| Compound | System | Functional | Remark | Result |
|---|---|---|---|---|
| wurtzite gallium(III) nitride | Si-on-Ga substitution adjacent to a Li-on-Ga substitution, charge 0, spin 1/2, about Cs symmetry, nucleus: N with 4 Ga at 1.95 Å, 3.0 Å from the atom with the most spin | HSE06 | - | local p-channel spin population (PAW-sphere projection) 0.033 electrons |
| a-In-Ga-O (cation ratio In:Ga = 3:1) | O atom (neighbours In at 2.08 Å (which has 5 O), In at 2.12 Å (5 O), In at 2.12 Å (5 O); 2.68 Å from the defect) at an O vacancy (charge +2; the missing O was bonded to 3 In; nearest metals In at 2.4 Å, In at 2.6 Å, In at 2.8 Å, In at 2.8 Å and Ga at 2.9 Å) | HSE06 on r2SCAN geometries | such values missed their lab check; a learned potential made the glass | ¹⁷O NMR quadrupolar coupling parameter C_Q 6.37 MHz; ηQ 0.07 |